Simulation summary

1. Nb₅CuSn₃ (P6₃/mcm): r2SCAN+rVV10 magnetic moment per atom 0.00 Bohr magnetons per atom
2. half-Heusler ScAuSn: r2SCAN+rVV10 magnetic moment per atom 0.00 Bohr magnetons per atom
3. Ba₂MgMoO₆ (Fm3̄m): r2SCAN magnetic moment per atom 0.00 Bohr magnetons per atom
4. La6MgCo2 (Immm): r2SCAN magnetic moment per atom 0.00 Bohr magnetons per atom
5. MnPt₅Ga (P4/mmm): r2SCAN magnetic moment per atom 0.61 Bohr magnetons per atom
6. Cd₂SiCAs₄ (I4̄): r2SCAN+rVV10 magnetic moment per atom 0.00 Bohr magnetons per atom
7. ErHgIn₂ (Cmcm): r2SCAN+rVV10 (remark: 4f moments left out) magnetic moment per atom 0.00 Bohr magnetons per atom
8. Cu2PSe3 (Imm2): r2SCAN+rVV10 magnetic moment per atom 0.00 Bohr magnetons per atom
9. Mo₂O₅ (P4/n): r2SCAN+U magnetic moment per atom 0.00 Bohr magnetons per atom
10. ThTcBr (R3̄m): r2SCAN+rVV10 magnetic moment per atom 0.00 Bohr magnetons per atom
11. Mn₃CoSi₄ (R3): PBEsol magnetic moment per atom 0.18 Bohr magnetons per atom
12. KHgSb (P63/mmc): r2SCAN magnetic moment per atom 0.00 Bohr magnetons per atom